DFT results

Experiment gives ZnTe (F-43m) a defect level above the valence band of 0.0628 eV (for Na, acceptor). According to r2SCAN+rVV10 with HSE06 band edges + a hydrogenic model with r2SCAN's band mass, substitutional sodium on the zinc site in zinc telluride (remark: spin-orbit coupling matters here, and is left out; this method missed its lab check) has a (0/-) thermodynamic transition level above the valence band edge of 0.07 eV and a (0/-) thermodynamic transition level below the conduction band edge of 2.25 eV.
According to LAK on r2SCAN geometries, a Ga atom (bonded to 4 O; 3.94 Å from the defect) at an O vacancy (charge +2; the missing O was bonded to 2 In and 1 Ga; nearest metals In at 2.2 Å, Ga at 2.5 Å, Zn at 3.2 Å, Zn at 3.3 Å and In at 3.3 Å) in amorphous In-Ga-Zn oxide (In:Ga:Zn = 5:1:6) (remark: such values missed their lab check; a learned potential made the glass; includes a lasting rearrangement of the glass) has a gallium-71 quadrupolar coupling C_Q of 12.0 MHz.
According to ωB97M-V//ωB97X-D3(BJ), the gas-phase dissociation SnEt2Cl⁺ → SnEt2 + Cl⁺ (remark: not checked against measurements) has a dissociation energy (T = 0 K) of 9.32 eV.
According to r2SCAN+rVV10, the reaction O-Hf(C5H5)(NMe2)2* + O3 → O-Hf(NMe2)2(C5H5O3)* (oxidant's insertion; following O-H* + HfCp(NMe2)3 → O-Hf(C5H5)(NMe2)2* + HNMe2; the grafted Hf is bonded to one O of the surface) on silanol-terminated SiO₂(101) in the α-cristobalite structure, αOH = 4.9 OH/nm² (single silanols only) (1.63 nm² surface cell) (remark: not checked against measurements; a lower path may exist; a spin crossing wasn't calculated; an electron probably moves on adsorption; its electronic state is in doubt; one determinant describes ozone poorly; the surface has already gained unpaired spins) has an activation barrier from the adsorbed state of 0.47 eV.
According to RPBE//r2SCAN+rVV10, the etch step (*Ge)SiCl3 + *Ge-Cl → *Ge-*Ge + SiCl4(g), where the two that stay were already bonded before the step (SiCl4 leaving, with a neighbour's Cl; once the site has reacted with 2 HCl) on Cl-covered Si₀.₅Ge₀.₅(100) surface (2×1, 1 Cl on each dimer atom) (surface Si with pre-reaction bonds to Cl of 2.03, 2.03 and 2.04 Å and to Ge of 2.43 Å, of which the 2.43 Å one breaks, lateral cell area 1.22 nm²) (remark: r2SCAN+rVV10 missed its lab check on barriers; includes the strain of a crowded layer; one random arrangement of the alloy) has an activation energy of 0.50 eV.
According to PBE0-D3(BJ)/SMD//B3LYP-D4, H₃PO₄-induced splitting of Si(OSiH₃)₃-OH (SiO₂ model cluster) at its Si–O bond with H₃O⁺ as co-reactant under aqueous conditions (associative mechanism, 3 additional explicit waters, preformed etchant complex at 1 mol/L) (remark: this method missed its lab check) has a Gibbs free energy barrier at 25 °C (largest rise from the reactants or any preceding minimum) of 59.6 kJ mol⁻¹ and a log10 of the reaction rate per bond in 1/s from the Eyring equation at 25 °C with the preassociated etchant complex at 1 M of 2.4.
According to PBEsol (partly with r2SCAN force constants) + T-matrix and Boltzmann transport, C on In's site in zinc-blende InP [F-43m] (charge +1, no free-carrier scattering, 1e20 defects/cm³) (remark: the same calculation in r2SCAN missed its lab check on dopants that give free carriers; the defect's scattering is probably a little low) has a lattice thermal conductivity at 300 K with a boundary scattering length of 20 nm of 3.20 W/m·K, a lattice thermal conductivity at 300 K with a boundary scattering length of 100 nm of 6.45 W/m·K and a lattice thermal conductivity at 300 K with a boundary scattering length of 1000 nm of 12.6 W/m·K.
At the transition-state theory on rev-vdW-DF2//r2SCAN+rVV10 level, the reaction AlMe3 → AlMe2* + Me* (AlMe3 = trimethylaluminium) on amorphous HfO₂ with 6.7×10¹⁴ OH/cm² (lateral cell area 1.19 nm², under 10 Pa of gas) (remark: this method missed its lab check on sticking probabilities; one patch of a glass that a learned potential made; the product can fall back, so it assumes a further step that takes 1 s; with estimated vibrations) shows a log10 of the net rate per site in s⁻¹ at 150 °C, ignoring competing reactions of 0.3, a log10 of the net rate per site in s⁻¹ at 250 °C, ignoring competing reactions of -2.3, a log10 of the net rate per site in s⁻¹ at 350 °C, ignoring competing reactions of -4.4 and a log10 of the net rate per site in s⁻¹ at 450 °C, ignoring competing reactions of -5.9.